formula & case & theory & remark & result \\
\hline
amorphous SiO2 with 4.1 OH per nm² & trimethylaluminium adsorbed on a full inhibitor layer of bis(dimethylamino)dimethylsilane (bound by SiMe2(NMe2)2 + H* → SiC4H12N* + C2H7N; 2.1 per nm²), less one molecule per cell,, 1.45 nm² cell & transition-state theory on ωB97M-V//r2SCAN+rVV10 & not checked against measurements; one patch of a glass that a learned potential made; the reference layer relaxed to a lower form; the slab has a lower form; with estimated vibrations & Arrhenius activation energy for molecular desorption (250 °C) 1.12 eV; 150 °C rate constant for desorption as the intact molecule, as log10(k/s⁻¹) 4.3; 250 °C rate constant for desorption as the intact molecule, as log10(k/s⁻¹) 6.9; 350 °C rate constant for desorption as the intact molecule, as log10(k/s⁻¹) 8.6 \\
amorphous HfO$_2$ surface with an OH density of 6.7 nm⁻² & HfCl4 adsorbed on a full inhibitor layer of ethanethiol (bound by EtSH + OH* → C2H5S* + H2O; 3.3 per nm²), supercell area of 1.19 nm² & transition-state theory on rev-vdW-DF2//r2SCAN+rVV10 & not checked against measurements; one patch of a glass that a learned potential made; with estimated vibrations & Arrhenius activation energy for molecular desorption (250 °C) 1.13 eV; 150 °C rate constant for desorption as the intact molecule, as log10(k/s⁻¹) 4.7; 250 °C rate constant for desorption as the intact molecule, as log10(k/s⁻¹) 7.3; 350 °C rate constant for desorption as the intact molecule, as log10(k/s⁻¹) 9.0 \\
hydroxylated m-ZrO$_2$($\bar{1}$11) slab carrying 4.5 bridging OH per nm² & MoCl5 adsorbed on a full inhibitor layer of butanethiol (bound by BuSH + OH* → C4H9S* + H2O; 3.0 per nm²), supercell area of 1.33 nm² & transition-state theory on r2SCAN+rVV10 & not checked against measurements; with estimated vibrations & Arrhenius activation energy for molecular desorption (400 °C) 2.22 eV; log10 of the prefactor of molecular desorption in s⁻¹ at 400 °C 17.8; 250 °C rate constant for desorption as the intact molecule, as log10(k/s⁻¹) -3.7; 400 °C rate constant for desorption as the intact molecule, as log10(k/s⁻¹) 1.1; 550 °C rate constant for desorption as the intact molecule, as log10(k/s⁻¹) 4.1 \\
bare Co(0001) & acetic acid adsorbed, 0.84 nm² cell & transition-state theory on rev-vdW-DF2//r2SCAN+rVV10 & this method missed its lab check on desorption & Arrhenius activation energy for molecular desorption (250 °C) 0.64 eV; 150 °C rate constant for desorption as the intact molecule, as log10(k/s⁻¹) 8.8; 250 °C rate constant for desorption as the intact molecule, as log10(k/s⁻¹) 10.3; 350 °C rate constant for desorption as the intact molecule, as log10(k/s⁻¹) 11.3; 450 °C rate constant for desorption as the intact molecule, as log10(k/s⁻¹) 12.0 \\
β-Si$_3$N$_4$(0001) surface with OH and NH densities of 6.0 and 6.0 nm⁻², respectively & bis(cyclopentadienyl)dihydridomolybdenum adsorbed, supercell area of 1.50 nm² & transition-state theory on r2SCAN+rVV10 & not checked against measurements; the slab has a lower form & Arrhenius activation energy for molecular desorption (250 °C) 0.74 eV; log10 of the prefactor of molecular desorption in s⁻¹ at 250 °C 17.2; 150 °C rate constant for desorption as the intact molecule, as log10(k/s⁻¹) 8.5; 250 °C rate constant for desorption as the intact molecule, as log10(k/s⁻¹) 10.2; 350 °C rate constant for desorption as the intact molecule, as log10(k/s⁻¹) 11.3; 450 °C rate constant for desorption as the intact molecule, as log10(k/s⁻¹) 12.1 \\
Cu2O(100) with 5.6 bridging OH per nm² (a model of copper's native oxide) & MoOCl4 adsorbed, 1.43 nm² cell & transition-state theory on r2SCAN+rVV10 & not checked against measurements; an electron probably moves on adsorption & Arrhenius activation energy for molecular desorption (250 °C) 2.72 eV; log10 of the prefactor of molecular desorption in s⁻¹ at 250 °C 17.1; 150 °C rate constant for desorption as the intact molecule, as log10(k/s⁻¹) -15.3; 250 °C rate constant for desorption as the intact molecule, as log10(k/s⁻¹) -9.1; 350 °C rate constant for desorption as the intact molecule, as log10(k/s⁻¹) -4.9; 450 °C rate constant for desorption as the intact molecule, as log10(k/s⁻¹) -1.9 \\
clean TiN (100) facet & MoCl5 adsorbed on a full inhibitor layer of butanethiol (bound by BuSH → C4H9S* + ½ H2; 5.6 per nm²), supercell area of 1.78 nm² & transition-state theory on rev-vdW-DF2//r2SCAN+rVV10 & not checked against measurements; the adsorbed precursor is ionized, so this holds only at about one per cell; the reference layer relaxed to a lower form; with estimated vibrations & Arrhenius activation energy for molecular desorption (400 °C) 0.62 eV; 250 °C rate constant for desorption as the intact molecule, as log10(k/s⁻¹) 10.8; 400 °C rate constant for desorption as the intact molecule, as log10(k/s⁻¹) 12.2; 550 °C rate constant for desorption as the intact molecule, as log10(k/s⁻¹) 13.0 \\
bare W(110) & tris(dimethylamino)silane adsorbed on a full inhibitor layer of aniline (bound by aniline → C6H6N* + ½ H2; 2.0 per nm²), 1.48 nm² cell & transition-state theory on r2SCAN+rVV10 & not checked against measurements; its electronic state is in doubt; with estimated vibrations & Arrhenius activation energy for molecular desorption (250 °C) 0.86 eV; log10 of the prefactor of molecular desorption in s⁻¹ at 250 °C 18.3; 150 °C rate constant for desorption as the intact molecule, as log10(k/s⁻¹) 8.0; 250 °C rate constant for desorption as the intact molecule, as log10(k/s⁻¹) 10.0; 350 °C rate constant for desorption as the intact molecule, as log10(k/s⁻¹) 11.3 \\